{"compound": "reaction Ir(OH)2(g) + e⁻ → Ir(OH)⁺(g) + OH⁻(g) + e⁻", "method": "PBE0-D3(BJ)//ωB97X-D3(BJ)", "remark": "not checked against measurements; a ground state's spin is unsure", "minimum energy thermochemically required for the reaction at 0 K [eV]": 11.00}
{"compound": "Si(SiH3)3⁻ formation through loss of neutral SiH3 in DEA to gaseous Si5H12", "method": "ωB97M-V//ωB97X-D3(BJ)", "remark": "not checked against measurements", "minimum energy thermochemically required for the reaction at 0 K [eV]": 0.62}
{"compound": "gas-phase dissociative electron attachment e⁻ + AcOEt → OEt + CH3CO⁻", "system": "parent molecule: ethyl acetate", "method": "ωB97M-V//ωB97X-D3(BJ)", "remark": "not checked against measurements; a structure keeps a stray imaginary mode", "minimum energy thermochemically required for the reaction at 0 K [eV]": 3.78}
{"compound": "gas-phase ion-pair formation e⁻ + BMe2(AsH3) → BMe2⁻ + AsH3⁺ + e⁻", "method": "ωB97M-V//ωB97X-D3(BJ)", "remark": "not checked against measurements; the neutral has a lower form", "minimum energy thermochemically required for the reaction at 0 K [eV]": 10.08}
{"compound": "gas-phase dissociative ionization e⁻ + Cu(acac) → Cu⁺ + acac + 2 e⁻", "system": "acac: acetylacetonato", "method": "ωB97M-V//ωB97X-D3(BJ)", "remark": "not checked against measurements", "minimum energy thermochemically required for the reaction at 0 K [eV]": 11.11}
{"compound": "fragmentation of a free TeO molecule into atomic tellurium and the O⁻ anion upon electron capture", "method": "PBE0-D3(BJ)//ωB97X-D3(BJ)", "remark": "not checked against measurements", "minimum energy thermochemically required for the reaction at 0 K [eV]": 2.32}
{"compound": "gas-phase dissociative electron attachment e⁻ + AlMe(PH3) → Al(PH3) + CH3⁻", "method": "ωB97M-V//ωB97X-D3(BJ)", "remark": "not checked against measurements", "minimum energy thermochemically required for the reaction at 0 K [eV]": 2.92}
{"compound": "the gas-phase ion-pair formation e⁻ + Te(SMe)2 → Te(SMe)⁺ + SMe⁻ + e⁻", "method": "ωB97M-V//ωB97X-D3(BJ)", "remark": "not checked against measurements; a ground state's spin is unsure", "minimum energy thermochemically required for the reaction at 0 K [eV]": 8.51}
{"compound": "Cl⁻ + MoF5⁺ ion-pair channel of gas-phase MoF5Cl under electron impact", "method": "B2GP-PLYP-D3(BJ)//ωB97X-D3(BJ)", "remark": "not checked against measurements", "minimum energy thermochemically required for the reaction at 0 K [eV]": 8.62}
{"compound": "gas-phase ion-pair formation e⁻ + GeMe3(NEt2) → GeMe3⁻ + NEt2⁺ (rearranged) + e⁻", "method": "ωB97M-V//ωB97X-D3(BJ)", "remark": "not checked against measurements", "minimum energy thermochemically required for the reaction at 0 K [eV]": 7.05}
{"compound": "reaction PdF4(g) + e⁻ → PdF3⁺(g) + F(g) + 2e⁻", "method": "PBE0-D3(BJ)//ωB97X-D3(BJ)", "remark": "not checked against measurements; a ground state's spin is unsure", "minimum energy thermochemically required for the reaction at 0 K [eV]": 14.15}
{"compound": "BrF2⁻ formation by electron attachment to gas-phase BrF3 with loss of a neutral fluorine atom", "method": "B2GP-PLYP-D3(BJ)//ωB97X-D3(BJ)", "remark": "not checked against measurements", "minimum energy thermochemically required for the reaction at 0 K [eV]": -2.32}
{"compound": "reaction SiCl3(NCO)(g) + e⁻ → SiCl3⁺(g) + NCO(g) + 2e⁻", "method": "B2GP-PLYP-D3(BJ)//ωB97X-D3(BJ)", "remark": "not checked against measurements", "minimum energy thermochemically required for the reaction at 0 K [eV]": 12.99}
{"compound": "reaction AsOCl(g) + e⁻ → AsCl⁺(g) + O(g) + 2e⁻", "method": "PBE0-D3(BJ)//ωB97X-D3(BJ)", "remark": "not checked against measurements", "minimum energy thermochemically required for the reaction at 0 K [eV]": 13.98}
{"compound": "the gas-phase dissociative ionization e⁻ + NbH5 → NbH4 + H⁺ + 2 e⁻", "method": "CCSD(T)//ωB97X-D3(BJ)", "remark": "not checked against measurements", "minimum energy thermochemically required for the reaction at 0 K [eV]": 15.99}
{"compound": "reaction RuI(CO)(g) + e⁻ → RuI⁺(g) + CO(g) + 2e⁻", "method": "ωB97M-V//ωB97X-D3(BJ)", "remark": "not checked against measurements; a ground state's spin is unsure", "minimum energy thermochemically required for the reaction at 0 K [eV]": 9.56}
{"compound": "gas-phase dissociative ionization e⁻ + Mo(CO)4(CNMe) → Mo(CO)3(CNMe) + CO⁺ + 2 e⁻", "system": "CNMe: methyl isocyanide", "method": "PBE0-D3(BJ)//ωB97X-D3(BJ)", "remark": "not checked against measurements", "minimum energy thermochemically required for the reaction at 0 K [eV]": 15.68}
{"compound": "OH⁻ + CoO fragmentation channel in DEA to gaseous CoO(OH)", "method": "B2GP-PLYP-D3(BJ)//ωB97X-D3(BJ)", "remark": "not checked against measurements; spin-contaminated", "minimum energy thermochemically required for the reaction at 0 K [eV]": 2.83}
{"compound": "gas-phase dissociative ionization e⁻ + n-C3F7OCF=CF2 → CF3CF2CFOCFCF2 + F⁺ + 2 e⁻", "system": "parent molecule: perfluoro(propyl vinyl ether)", "method": "r2SCAN-D4//ωB97X-D3(BJ)", "minimum energy thermochemically required for the reaction at 0 K [eV]": 22.54}
{"compound": "the gas-phase ion-pair formation e⁻ + W(NO) → W⁺ + NO⁻ + e⁻", "method": "PBE0-D3(BJ)//ωB97X-D3(BJ)", "remark": "not checked against measurements; a ground state's spin is unsure", "minimum energy thermochemically required for the reaction at 0 K [eV]": 10.69}
{"compound": "the gas-phase dissociative ionization e⁻ + TaF5(NHMe2) → TaF4(NHMe2)⁺ + F + 2 e⁻", "method": "B2GP-PLYP-D3(BJ)//ωB97X-D3(BJ)", "remark": "not checked against measurements", "minimum energy thermochemically required for the reaction at 0 K [eV]": 12.51}
{"compound": "gas-phase ion-pair formation e⁻ + ZnCl(hmds) → ZnCl⁻ + hmds⁺ (rearranged) + e⁻", "system": "hmds: bis(trimethylsilyl)amido", "method": "r2SCAN-D4//ωB97X-D3(BJ)", "remark": "not checked against measurements", "minimum energy thermochemically required for the reaction at 0 K [eV]": 7.48}
{"compound": "gas-phase dissociative electron attachment e⁻ + NiCl2(OMe2) → NiCl2⁻ + Me2O", "method": "PBE0-D3(BJ)//ωB97X-D3(BJ)", "remark": "not checked against measurements", "minimum energy thermochemically required for the reaction at 0 K [eV]": -1.98}
{"compound": "gas-phase dissociative ionization e⁻ + SnCl4(SMe2) → SnCl4⁺ + Me2S + 2 e⁻", "method": "ωB97M-V//ωB97X-D3(BJ)", "remark": "not checked against measurements", "minimum energy thermochemically required for the reaction at 0 K [eV]": 11.75}
{"compound": "gas-phase dissociative electron attachment e⁻ + CH2=CMeCOOMe → CH3OC(O)CCH2 + CH3⁻", "system": "parent molecule: methyl methacrylate", "method": "B2GP-PLYP-D3(BJ)//ωB97X-D3(BJ)", "remark": "not checked against measurements", "minimum energy thermochemically required for the reaction at 0 K [eV]": 4.36}
{"compound": "ion-pair production in the gas phase (e + AlCl(AsH3) → AsH3⁺ + AlCl⁻ + e)", "method": "ωB97M-V//ωB97X-D3(BJ)", "remark": "not checked against measurements", "minimum energy thermochemically required for the reaction at 0 K [eV]": 9.77}
{"compound": "reaction TiCl(NH2)2(g) + e⁻ → TiCl(NH2)⁺(g) + NH2(g) + 2e⁻", "method": "PBE0-D3(BJ)//ωB97X-D3(BJ)", "remark": "not checked against measurements", "minimum energy thermochemically required for the reaction at 0 K [eV]": 11.09}
{"compound": "SrCl⁻ formation by electron attachment to gas-phase SrCl2 with loss of a neutral chlorine atom", "method": "ωB97M-V//ωB97X-D3(BJ)", "remark": "not checked against measurements", "minimum energy thermochemically required for the reaction at 0 K [eV]": 3.78}
{"compound": "gas-phase dissociative electron attachment e⁻ + ZrCl4(OMe2) → ZrCl3(OMe2) + Cl⁻", "method": "ωB97M-V//ωB97X-D3(BJ)", "remark": "not checked against measurements", "minimum energy thermochemically required for the reaction at 0 K [eV]": 1.09}
{"compound": "As(OH)2⁻ formation by electron attachment to gas-phase AsO(OH)2 with loss of a neutral oxygen atom", "method": "PBE0-D3(BJ)//ωB97X-D3(BJ)", "remark": "not checked against measurements", "minimum energy thermochemically required for the reaction at 0 K [eV]": 2.86}
{"compound": "the gas-phase dissociative ionization e⁻ + HfF(OH)3 → Hf(OH)3 + F⁺ + 2 e⁻", "method": "CCSD(T)//ωB97X-D3(BJ)", "remark": "not checked against measurements", "minimum energy thermochemically required for the reaction at 0 K [eV]": 24.26}
{"compound": "the gas-phase dissociative ionization e⁻ + WO2(OH)(OtBu) → WO2(OH)⁺ + OtBu + 2 e⁻", "method": "r2SCAN-D4//ωB97X-D3(BJ)", "remark": "not checked against measurements", "minimum energy thermochemically required for the reaction at 0 K [eV]": 13.85}